{"compound": "rocksalt zirconium mononitride", "method": "a learned potential, Reuss's bound at 300 K, on a structure that the potential relaxed and DFT didn't", "Reuss bulk modulus at 300 K from a machine-learning interatomic potential [GPa]": 265.1, "measured": "bulk modulus = 248 GPa"}
{"compound": "YPd4Si2", "space_group": "P42/mnm", "system": "(211) surface", "method": "r²SCAN", "adsorption energy of the undissociated N2 molecule with the r²SCAN meta-GGA [eV]": -0.43}